First-principles data

palladium selenite (P21/m) / r2SCAN+rVV10 / E_f: -0.70 eV per atom
Hf2Zr2N3 (C2/m) / PBEsol / V/N: 13.3 Å3/atom
Sm2MgPdO6 (P21/c), substitutional C impurity at the O site / the study of a defect (r2SCAN, against HSE06's band edges) / ΔHf of the defect at EF = E_VBM + Eg/2 in its most favorable growth limit: 8.48 eV
Sr2BiRuO6 (C2/m) / r2SCAN+rVV10 / E_f: -2.09 eV per atom
SiS4O14 (P21/c) / HSE06 / theoretical Eg: 7.40 eV
Sc5O6 (C2/m) / r2SCAN / magnetization M: 0.00 Bohr magnetons per atom
Cd2Ir2O7 (Fd-3m) / r2SCAN (remark: the magnetic order is undecided) / maximum atomic magnetic moment μ_max: 0.45 μ_B / net magnetization: 0.08 T / magnitude of the spin polarisation P at the Fermi energy: 31 % / FM stabilisation energy against the most favourable competing order: -4 meV per magnetic atom
ZnAlON (Pca21) / HSE06 / V/N: 11.1 Å3/atom